Computed values

Formula & Case & Theory & Remark & Result \\
\hline
bare Al(111) substrate & ordered monolayer of the alcohol C10H5F17O (R-OH → RO* + ½ H2, R = 1H,1H,2H,2H-perfluorodecyl), 2.42 × 10¹⁴ molecules/cm², 1 per cell & optB88-vdW on rev-vdW-DF2 geometries & not checked against measurements; a thicker slab binds a little more weakly & energy change per molecule on reaction of the gas with the uncoated surface (negative if energy is released) -2.36 eV \\
bare TiN(100) surface & ordered monolayer of the sulfonic acid C10H5F17O3S (R-SO3H → RSO3* + ½ H2, R = 1H,1H,2H,2H-perfluorodecyl), 2.8 × 10¹⁴ molecules/cm², 1 per cell & r2SCAN+rVV10 on rev-vdW-DF2 geometries & not checked against measurements & energy change per molecule on reaction of the gas with the uncoated surface (negative if energy is released) -3.84 eV; surface work function prior to functionalisation 2.79 eV \\
bare Ag(111) & ordered monolayer of the carboxylic acid C7H6O2 (R-COOH → RCOO* + ½ H2, R = phenyl), 3.97 molecules per nm², 2 per cell & BEEF-vdW on rev-vdW-DF2 geometries & not checked against measurements & energy change per molecule on reaction of the gas with the uncoated surface (negative if energy is released) -0.32 eV; surface work function prior to functionalisation 4.64 eV \\
bare Ta(110) & ordered monolayer of the alcohol C10H5F17O (R-OH → RO* + ½ H2, R = 1H,1H,2H,2H-perfluorodecyl), 3.72 molecules per nm², 2 per cell & optB88-vdW on rev-vdW-DF2 geometries & not checked against measurements & energy change per molecule on reaction of the gas with the uncoated surface (negative if energy is released) -3.35 eV \\
bare GaN(10-10) & ordered monolayer of the phosphonic acid C18H39O3P (R-PO(OH)2 → RPO3H* + H*, R = octadecyl, H* on a surface anion), 4.06 molecules per nm², 2 per cell & optB88-vdW on rev-vdW-DF2 geometries & not checked against measurements; protons moved, so the layer isn't quite the equation's product & energy change per molecule on reaction of the gas with the uncoated surface (negative if energy is released) -6.43 eV \\
unpassivated (110) face of rutile-structured TiO2 & ordered monolayer of the thiol C10H5F17S (R-SH → RS* + H*, R = 1H,1H,2H,2H-perfluorodecyl, H* on a surface anion), 2.61 × 10¹⁴ molecules/cm², 1 per cell & optB88-vdW on rev-vdW-DF2 geometries & not checked against measurements; sensitive to the slab's thickness & energy change per molecule on reaction of the gas with the uncoated surface (negative if energy is released) -2.02 eV \\
bare W(110) substrate & ordered monolayer of the alcohol C10H5F17O (R-OH → RO* + ½ H2, R = 1H,1H,2H,2H-perfluorodecyl), 2.83 × 10¹⁴ molecules/cm², 1 per cell & rev-vdW-DF2 & not checked against measurements & energy change per molecule on reaction of the gas with the uncoated surface (negative if energy is released) -2.27 eV; area-normalized reaction energy with respect to the uncoated substrate and the vapor (negative values favorable) -6.4 eV/nm²; surface work function prior to functionalisation 5.08 eV \\
OH-terminated 4H-SiC(0001), one OH per outermost Si atom & ordered monolayer of the silanetriol C11H26O4Si (O-H* + R-Si(OH)3 → O-Si(OH)2R* + H2O, R = 11-hydroxyundecyl), 3.49 × 10¹⁴ molecules/cm², 2 per cell & r2SCAN+rVV10 on rev-vdW-DF2 geometries & not checked against measurements; on the hexagonally stacked one of this polytype's two terraces; the silanes aren't cross-linked & energy change per molecule on reaction of the gas with the uncoated surface (negative if energy is released) -1.36 eV \\
bare RuAl(110) surface & ordered monolayer of the thiol C7H8S (R-SH → RS* + ½ H2, R = benzyl), 3.19 × 10¹⁴ molecules/cm², 2 per cell & BEEF-vdW on rev-vdW-DF2 geometries & not checked against measurements; r2SCAN+rVV10's magnetism here may be an artefact; a ring has leant over, and binds through its carbons & energy change per molecule on reaction of the gas with the uncoated surface (negative if energy is released) -2.01 eV \\
bare Ru(0001) substrate & ordered monolayer of the thiol C6HF5S (R-SH → RS* + ½ H2, R = pentafluorophenyl), 2.65 × 10¹⁴ molecules/cm², 1 per cell & r2SCAN+rVV10 on rev-vdW-DF2 geometries & not checked against measurements; a ring has leant over, and binds through its carbons & energy change per molecule on reaction of the gas with the uncoated surface (negative if energy is released) -3.08 eV \\
bare Pd(111) substrate & ordered monolayer of the phosphonic acid C12H27O3P (R-PO(OH)2 → RPO3H* + ½ H2, R = dodecyl), 5.09 × 10¹⁴ molecules/cm², 1 per cell & optB88-vdW on rev-vdW-DF2 geometries & not checked against measurements; r2SCAN+rVV10's magnetism here may be an artefact & energy change per molecule on reaction of the gas with the uncoated surface (negative if energy is released) -2.28 eV \\
bare m-HfO2(001) surface & ordered monolayer of the thiol C6H5F9S (R-SH → RS* + H*, R = 1H,1H,2H,2H-perfluorohexyl, H* on a surface anion), 3.79 × 10¹⁴ molecules/cm², 1 per cell & rev-vdW-DF2 & not checked against measurements; the surface may rebuild to a lower form & energy change per molecule on reaction of the gas with the uncoated surface (negative if energy is released) -1.94 eV; area-normalized reaction energy with respect to the uncoated substrate and the vapor (negative values favorable) -7.4 eV/nm² \\
bare ZrN(100) surface & ordered monolayer of the thiol C10H5F17S (R-SH → RS* + ½ H2, R = 1H,1H,2H,2H-perfluorodecyl), 2.73 × 10¹⁴ molecules/cm², 2 per cell & r2SCAN+rVV10 on rev-vdW-DF2 geometries & not checked against measurements & energy change per molecule on reaction of the gas with the uncoated surface (negative if energy is released) -2.97 eV; surface work function prior to functionalisation 2.29 eV \\
bare Ni(111) & ordered monolayer of the thiol C11H24S (R-SH → RS* + ½ H2, R = undecyl), 3.85 molecules per nm², 1 per cell & BEEF-vdW on rev-vdW-DF2 geometries & not checked against measurements & energy change per molecule on reaction of the gas with the uncoated surface (negative if energy is released) -1.90 eV; surface work function prior to functionalisation 5.28 eV \\
clean h-La2O3(0001) surface & ordered monolayer of the amine C4H11N (R-NH2 → RNH2*, R = butyl), 2.99 × 10¹⁴ molecules/cm², 2 per cell & BEEF-vdW on rev-vdW-DF2 geometries & not checked against measurements & energy change per molecule on reaction of the gas with the uncoated surface (negative if energy is released) -0.76 eV \\